Y$_\text{Ca}$ (next to 6 Ca and 8 Pd) in intermetallic Ca$_3$LaPd$_4$ in P4/mmm, #123 (1-in-12 replacement) was studied in MS-B86bl (remark: doubtful: it includes the strain energy of another functional's geometry), where its substitutional energy equals -0.89 eV.
Within DFT (PBEsol), Cu$_\text{Pt}$ in intermetallic HfPtNi$_4$ in F-43m, #216 (1-in-4 replacement) is found to have a substitutional energy of 0.91 eV.
Within SevenNet-0 (machine-learned potential), Zn substituting for Mn in MnAu5Al in P4/mmm (1 in 4) is found to have a substitutional energy of -0.35 eV.
P$_\text{Te}$ (next to 3 Ti) in titanium manganese telluride TiMnTe$_4$ in P-3m1, #164 (1-in-16 replacement) was studied in r2SCAN+rVV10, where its substitutional energy equals 0.60 eV.
Within DFT (PBEsol), Sn$_\text{Si}$ (site 2 of 7) in Ge$_7$Si$_7$C$_2$ in P1, #1 (1-in-14 replacement) is found to have a substitutional energy of 0.73 eV.
Within HSE06 hybrid DFT, Pd$_\text{Rh}$ (site 2 of 4) in intermetallic Ca$_3$Rh$_8$In in R3m, #160 (1-in-32 replacement) is found to have a substitutional energy of -0.50 eV.
Within HSE06 hybrid DFT, Pb$_\text{In}$ (4-fold site) in InBr$_2$ (indium(II) bromide) in Pnna, #52 (1-in-16 replacement) (remark: doubtful: it includes the strain energy of another functional's geometry) is found to have a substitutional energy of 1.77 eV.
Si$_\text{Al}$ (site 4 of 7) in intermetallic Ru$_2$Pt$_5$AgAl$_7$ in Cm, #8 (1-in-21 replacement) was studied in OFR2 (remark: doubtful: it includes the strain energy of another functional's geometry), where its substitutional energy equals 0.12 eV.